Simulation summary

| formula | space group | system | method | result |
|---|---|---|---|---|
| MgCNi3 | Pm-3m | -1% biaxial strain in the (001) plane | MACE-MPA-0 (machine-learned potential) | strain energy 2.476 meV/atom; mean in-plane normal stress in the tension-positive convention -3.637 GPa |
| rutile SnO2 | - | +4.5% isotropic strain within the (001) plane | PBEsol | strain energy 38.56 meV/atom; mean in-plane normal stress in the tension-positive convention 10.64 GPa |
| hexagonal WC | P-6m2 | +0.75% isotropic strain within the (10-10) plane | CHGNet 0.3.0 (machine-learned potential) | strain energy 1.654 meV/atom; mean in-plane normal stress in the tension-positive convention 3.562 GPa |
| rocksalt HfN | Fm-3m | +3% strain applied along the [001] axis | SevenNet-l3i5 (machine-learned potential) | strain energy 12.46 meV/atom; tension-positive uniaxial stress 10.94 GPa |
| tetragonal ordered Ga0.5Al0.5N | P4/mmm | -1.2% isotropic strain within the (001) plane | PBEsol+D3 | strain energy 3.758 meV/atom; mean in-plane normal stress in the tension-positive convention -5.965 GPa |
| B19 WIr | - | +0.75% isotropic strain within the (001) plane | PET-OMat-S (machine-learned potential) | strain energy 3.320 meV/atom; mean in-plane normal stress in the tension-positive convention 4.691 GPa |
| K | Im-3m | -2.4% biaxial strain in the (110) plane, other dimensions held | MACE-MPA-0 (machine-learned potential) | strain energy 2.708 meV/atom; mean in-plane normal stress in the tension-positive convention -0.248 GPa |
| trigonal GaAl2NP2 | P3m1 | -2.25% isotropic strain within the (0001) plane | PET-MAD-S 1.6 (machine-learned potential) | strain energy 11.41 meV/atom; mean in-plane normal stress in the tension-positive convention -5.018 GPa |
| hexagonal diamond Si | P63/mmc | +1.5% uniaxial strain along [11-20], other dimensions held | SCC-DFTB (tight binding) | strain energy 2.603 meV/atom; tension-positive uniaxial stress 2.703 GPa |
| trigonal BaMg2Sb2 | P-3m1 | +1.6% isotropic strain within the (0001) plane | PET-OMAD-S+D3(BJ) (machine-learned potential) | strain energy 3.746 meV/atom; mean in-plane normal stress in the tension-positive convention 1.180 GPa |
| GeSi3 | P-4m2 | +3% shear strain between [110] and [001] | PET-MAD-S 1.6 (machine-learned potential) | strain energy 3.551 meV/atom; τ_shear 1.878 GPa |
| zincblende GaAs | - | -4.5% isotropic strain within the (111) plane | bond-order (force field) | strain energy 47.66 meV/atom; mean in-plane normal stress in the tension-positive convention -7.840 GPa |
| Zn2SSe | P3m1 | +1.6% biaxial strain in the (0001) plane, other dimensions held | SevenNet-0 (machine-learned potential) | strain energy 4.987 meV/atom; mean in-plane normal stress in the tension-positive convention 2.199 GPa |
| zinc-blende ZnS | F-43m | -1% biaxial strain in the (001) plane | PBEsol+D3 | strain energy 1.241 meV/atom; mean in-plane normal stress in the tension-positive convention -0.963 GPa |
| CaF2 | Fm-3m | +4.5% biaxial strain in the (001) plane | PET-OMat-S (machine-learned potential) | strain energy 28.57 meV/atom; mean in-plane normal stress in the tension-positive convention 6.772 GPa |
| cubic Laves phase ZrW2 | - | +0.5% isotropic strain within the (110) plane | MACE-MPA-0 (machine-learned potential) | strain energy 1.071 meV/atom; mean in-plane normal stress in the tension-positive convention 1.820 GPa |
| tetragonal ordered Mg0.5Zn0.5Te | P-4m2 | under biaxial strain of -4.5% in the (001) plane, other dimensions fixed | PBE | strain energy 38.11 meV/atom; mean in-plane normal stress in the tension-positive convention -4.586 GPa |
| rocksalt NaCl | Fm-3m | -0.8% strain applied along the [110] axis | PET-OMat-S (machine-learned potential) | strain energy 0.159 meV/atom; tension-positive uniaxial stress -0.281 GPa |
| rock-salt ScSe | Fm-3m | +1.5% uniaxial strain along [110] | SevenNet-l3i5 (machine-learned potential) | strain energy 0.778 meV/atom; tension-positive uniaxial stress 0.808 GPa |
| layered LiCoO2 | R-3m | +1.2% biaxial strain in the (0001) plane | PET-OMat-S (machine-learned potential) | strain energy 2.704 meV/atom; mean in-plane normal stress in the tension-positive convention 4.400 GPa |
| trigonal ZrSiC2 | P3m1 | under biaxial strain of -4.5% in the (0001) plane, other dimensions fixed | PBE | strain energy 65.23 meV/atom; mean in-plane normal stress in the tension-positive convention -18.67 GPa |
| wurtzite AlN | P63mc | +2% strain applied along the [11-20] axis | PET-OMAD-S (machine-learned potential) | strain energy 3.893 meV/atom; tension-positive uniaxial stress 5.813 GPa |
| MgBe2N2 | P-3m1 | -0.5% uniaxial strain along [0001] | PBEsol | strain energy 0.295 meV/atom; tension-positive uniaxial stress -1.989 GPa |
| zincblende InP | - | -1% strain applied along the [111] axis | LAK | strain energy 1.151 meV/atom; tension-positive uniaxial stress -1.246 GPa |